Compound, System, Theory, Remark, Change in zero-point energy from the separated reactants to the product [eV]
"Si(111) capped by a monolayer of F, one on each topmost Si", "etch step (*Si)3SiF + CF3(g) → (*Si)2SiF(CF3) + *Si• (CF3• breaking the Si-Si back bond), 1.15 nm² cell", r²SCAN+rVV10, its electronic state is in doubt, 0.03